Crystal  Space group  Theory  Elastic stiffness constant C44 [GPa]  Elastic stiffness constant C55 [GPa]  Elastic stiffness constant C66 [GPa]  Elastic stiffness constant C14 [GPa]  Elastic stiffness constant C15 [GPa]  Elastic stiffness constant C16 [GPa]
Cu₂F₅ (copper fluoride)  #2  DFT-r2SCAN  46.0  42.1  29.7  -3.8  -3.2  7.7